DFT results

Crystal; Symmetry; Case; Theory; Remark; Result
Ga₂La₅(001); #15; 8.7 Å slab; HSE06; -; calculated bandgap 0.00 eV
CoMoNb₂; #123; -; PBEsol; -; average volume per atom 15.1 Å3/atom
In₂NSc₆; #225; -; AM05; -; N(E) within ~0.4 eV of E_F 0.905 states/eV per atom
Cu₂MgS₂Se₂Si(110); #42; 13.8 Å slab; HSE06; -; calculated direct band gap 2.362 eV
BaF₆Re(11-20); #166; 3.7 Å slab; HSE06; -; calculated bandgap 3.91 eV
Ca₂GeS₄(001); #70; 11.3 Å slab; LDA; -; E_vac − E_CBM 4.29 eV
Ta6MoC7; C2/m; neutral Ta vacancy (site 1 of 3), 42-atom cell; PBEsol; -; N(E) within ~0.4 eV of E_F 0.301 states/eV per atom
CuHfMgZn; #216; neutral Zn-on-Mg antisite defect (Zn_Mg), 32-atom supercell, referenced to the pure elements; HSE06; doubtful: it includes the strain energy of another functional's geometry; E_form -0.02 eV
Rh₃Ta₂(010); #43; 6.6 Å slab; LDA; -; work function Φ 4.48 eV
MgPt6Al; P4/mmm; neutral Mg-on-Pt antisite (next to 4 Al and 8 Pt), 32-atom cell; r2SCAN; -; N(E) within ~0.4 eV of E_F 0.605 states/eV per atom
Tl2ZrF6; P-3m1; Cd substituting for Tl, 1 in 6; PET-OMat-S (machine-learned potential); -; substitution energy 1.70 eV
CsFeI₄; #14; -; PBEsol+U; not the ground state; maximum spin magnetic moment on a single atom 3.857 μB